Computed values

hydroxylated (101) face of α-cristobalite SiO2 with 4.9 OH nm⁻² present as single silanols, band of the Si-O stretch of OH bonded to Hf and Si (one mode per cell) at the reacting site before the step O-HfBr3* + H → O-HfBr2* + HBr (earlier: HfBr4 binds at O-H and loses Br as HBr), in-plane cell area of 1.6 nm² | r²SCAN+rVV10 (remark: not checked against measurements; less sure, as it couples to atoms that were held) | absolute IR intensity A per cell (E-field perpendicular to the surface) 39 km/mol